First-principles data

With HISS, we obtain for the neutral Sc self-interstitial in tetragonal Sc4GeSe3 (space group I4/mmm) (calculated in a cell of 32 atoms) a N(E) within ~0.4 eV of EF of 0.331 states/eV per atom.
With PBEsol, we obtain for W6Mo3Cr3C2N10 (space group Cm) a N(E) within ~0.4 eV of EF of 0.462 states/eV per atom and a mixing energy relative to W2MoCrN4 and W2MoCrC4 in the P-62m structure of -24.96 meV per atom.
With LDA, we obtain for a (010) slab of orthorhombic LaPTe (space group Pnma) (10.1 Å thick film) (remark: doubtful: it includes the strain energy of another functional's geometry) a surface formation energy of 0.95 J/m2.
Calculations on an Au-for-Rh substitution in rhombohedral Mg2RhAl3 (space group R-3m) (1 out of 4) with r2SCAN (remark: doubtful) yield a substitution energy of 1.42 eV.
With r2SCAN, we obtain for a Bi-for-Te substitution in hexagonal Zr2N2Te (space group P63/mmc) (1 out of 6) a cell length a of 3.691 angstrom, a lattice constant c of 14.29 angstrom, a mean distance between the dopant and its 18 nearest neighbours of 3.438 angstrom and a volume change per atom of 0.660 %.
With PET-OMAD-S (machine-learned potential), we obtain for a P-for-Ge substitution (site 2 of 8) in triclinic Ge2Si (space group P1) (1 out of 16) a substitution energy of 0.25 eV.
With N12, we obtain for a (001) slab of orthorhombic YbPdZn (space group Pnma) (15.6 Å thick film) (remark: doubtful: it includes the strain energy of another functional's geometry) a surface formation energy of 1.17 J/m2.
Calculations on a neutral Nb-on-Rh antisite defect (next to 12 Rh) in cubic NbRh7 (space group Fm-3m) (calculated in a cell of 32 atoms) with r2SCAN yield a mean radial displacement of the defect's first coordination shell (positive outward) of 0.013 angstrom and a maximum host-atom displacement of 0.013 angstrom.
Calculations on orthorhombic Sc2ZrNiCu2Ga3 (space group Amm2) with PBEsol yield a mean atomic volume of 15.6 Å^3/atom.
Calculations on an ultrathin sheet of trigonal GaSF (space group P3m1) (2L) with HISS yield a computed band gap Eg of 1.71 eV.
Calculations on rhombohedral ScPO3 (space group R3m) with SOGGA11 yield an elastic constant C44 of 7.68 GPa, a VRH Poisson's ratio of 0.384, a polycrystalline longitudinal sound velocity of 5.963 km s⁻¹, a transverse sound velocity vt of the polycrystalline aggregate of 2.584 km s⁻¹ and a ΘD (elastic) of 348.5 K.
Calculations on orthorhombic Cd6Te5Se (space group I222) with HSE03 yield a computed band gap Eg of 0.77 eV.